GGA-PBEsol gives the (11-20) facet of hexagonal Ti4CuGaN2 [P-6m2] (thickness t = 4.4 Å) an average DOS within approximately ±0.2 eV of the Fermi level of 0.847 states/eV per atom.
HSE gives the (10-10) surface of D019 Fe3Ge [P63/mmc] (13.1 Å film) an average DOS within approximately ±0.2 eV of the Fermi level of 0.321 states/eV per atom, a spin polarization P close to the Fermi level of -17.73 % and a largest atomic spin magnetic moment of 3.095 μ_B.
r²SCAN gives the (1 0 0) facet of tetragonal Ag2In3 [P4/mbm] (thickness t = 7.5 Å) (remark: doubtful) an average DOS within approximately ±0.2 eV of the Fermi level of 0.386 states/eV per atom.
r2SCAN+D3(BJ) predicts that the (1 1 0) facet of tetragonal Zr2ZnIn [P4/mmm] (thickness t = 6.4 Å) (remark: doubtful) has an average DOS within approximately ±0.2 eV of the Fermi level of 0.944 states/eV per atom.
HSEsol predicts that trigonal LaPt2PdSi2 [P-3m1] has an average DOS within approximately ±0.2 eV of the Fermi level of 0.374 states/eV per atom.
r²SCAN predicts that tetragonal NiAuIn4 [P4/mmm] has an average DOS within approximately ±0.2 eV of the Fermi level of 0.350 states/eV per atom.
optPBE-vdW predicts that the (11-20) surface of ScAgGe [P-6m2] (6.5 Å film) has an average DOS within approximately ±0.2 eV of the Fermi level of 0.629 states/eV per atom.
HSE gives the (100) surface of Mg5Pt3 [I4/mcm] (10.2 Å film) (remark: doubtful) an average DOS within approximately ±0.2 eV of the Fermi level of 0.320 states/eV per atom.
BEEF-vdW gives the (11-20) facet of trigonal CoAuIn3 [P3m1] (thickness t = 9.0 Å) an average DOS within approximately ±0.2 eV of the Fermi level of 0.560 states/eV per atom.
HSE gives the (0 0 1) facet of cubic Rh4InSe8 [F-43m] (thickness t = 5.3 Å) an average DOS within approximately ±0.2 eV of the Fermi level of 0.517 states/eV per atom.
GGA-PBEsol predicts that the (110) surface of ScAg8Zn2 [C2/m] (7.9 Å film) has an average DOS within approximately ±0.2 eV of the Fermi level of 0.449 states/eV per atom.
mBEEF gives a sheet of Ti2CF2 [P-3m1] (3 layers) an average DOS within approximately ±0.2 eV of the Fermi level of 0.357 states/eV per atom.
r2SCAN+SOC predicts that the (0 0 1) facet of orthorhombic BaPtAl2 [Cmcm] (thickness t = 7.3 Å) (remark: doubtful) has an average DOS within approximately ±0.2 eV of the Fermi level of 0.662 states/eV per atom.
GGA-PBEsol predicts that tetragonal MgZr3Co2 [P4/mmm] has an average DOS within approximately ±0.2 eV of the Fermi level of 1.005 states/eV per atom, a spin polarization P close to the Fermi level of 0.99 % and a largest atomic spin magnetic moment of 0.737 μ_B.
HSE12s predicts that BaIr [P63/mmc] has an average DOS within approximately ±0.2 eV of the Fermi level of 1.155 states/eV per atom.
r²SCAN predicts that the (0 0 1) facet of orthorhombic Ti6Co5Cu [Immm] (thickness t = 6.3 Å) (remark: doubtful) has an average DOS within approximately ±0.2 eV of the Fermi level of 0.655 states/eV per atom, a spin polarization P close to the Fermi level of 11.92 % and a largest atomic spin magnetic moment of 1.371 μ_B.